Ge,Ce-codoped polar orthorhombic ZrO2 (Pca2₁) with 3.12% Ge and 3.12% Ce on the cation sites, stress-free, one quasi-random Zr30GeCeO64 cell by r2SCAN+rVV10 -> CN_eff(Ge) 5.7, mean bond length around Ge 1.934 Å, CN_eff(Zr) 6.6, mean bond length around Zr 2.143 Å, CN_eff(Ce) 6.7, mean bond length around Ce 2.261 Å